DFT results

Compound, System, Functional, Remark, Maximum zone-center phonon frequency (no LO-TO splitting) [1/cm]
chalcopyrite magnesium silicon arsenide, (001) in-plane biaxial strain of +3%, LDA, without LO-TO splitting, 392